DFT results

formula, space group, system, theory, result
Al3Ag, "C2/m, monoclinic", -, DFT-PBE, lattice constant a 18.86 Å; lattice constant b 2.881 Å; lattice constant c 4.953 Å; density 4.674 g/cm³; mean distance to the nearest neighbour 2.839 Å; β of the conventional cell 94.76 °
BaSrTi2O6, R3m, -, SevenNet-0+D3(BJ) (machine-learned potential), formation energy -3.24 eV per atom
In3Se2S, "Cm, monoclinic", -, PET-OMat-S+D3(BJ) (machine-learned potential), volume 28.3 Å³ per atom
(110) CdLi3 surface, "Fm-3m, cubic", 7.0 Å thick film, PET-OMAD-S (machine-learned potential), surface energy 0.57 J/m²
ordered Zr0.5Ti0.5Si, "Pmn21, orthorhombic", "Ga substituting for Si (next to 2 Si, 3 Ti and 4 Zr), 1 out of 16", DFT-r2SCAN, lattice constant a 3.718 Å; lattice constant b 6.770 Å; lattice constant c 5.185 Å; mean distance from the doped site to its 9 nearest neighbours 2.684 Å; change in volume per atom 0.583 %
corundum-type In2O3, R-3c, "Zn substituting for In, 1 in 12", DFT-PBEsol, net spin moment of the cell 1 μB; largest spin moment on one atom 0.125 μB
MoSi3C4, P3m1, "neutral C interstitial, 32-atom cell", GFN1-xTB (tight binding), density of states within about 0.4 eV of the Fermi level 0.311 states/eV per atom
YNbO4 (yttrium niobate), "P21, monoclinic", "(100) face, 5.1 Å thick film", HSE06@PBE, ionization potential 7.93 eV
ordered Ta1.5Nb1.5CN2, "Cm, monoclinic", "Si substituting for C (next to 4 Nb and 2 Ta), 16.7% Si doping", AM05, density of states within about 0.4 eV of the Fermi level 0.358 states/eV per atom
CoSi2 (cobalt disilicide), -, "slab model of the (111) surface, ~12 Å thick, outermost Si replaced by W", WC, net magnetic moment 0.00 μB per atom
(100) MoGeSi surface, "I4mm, tetragonal", 9.8 Å thick film, DFT-PBE, work function 4.67 eV
(100) GaLaBaO4 surface, "I4mm, tetragonal", 7.9 Å thick film, DFT-PBE, mean distance to the nearest neighbour 2.144 Å; distance between the film's outermost nuclei 6.538 Å; shortest distance between two atoms 1.885 Å